{"formula": "IrRhCoAl3", "sg": "P4mm, no. 99", "xc": "PET-OMat-S (machine-learned potential)", "remark": "without LO-TO splitting", "highest zone-center phonon [cm⁻¹]": 410}
{"formula": "Sc4Pt2AgZn", "sg": "R-3m", "xc": "SevenNet-0 (machine-learned potential)", "remark": "without LO-TO splitting", "highest zone-center phonon [cm⁻¹]": 199}
{"formula": "MgCoB", "sg": "P4/nmm, no. 129", "xc": "GGA-PBEsol", "remark": "without LO-TO splitting", "highest zone-center phonon [cm⁻¹]": 549}
{"formula": "CdAlSbSe", "sg": "R3m, no. 160", "xc": "GGA-PBEsol", "remark": "without LO-TO splitting", "highest zone-center phonon [cm⁻¹]": 336}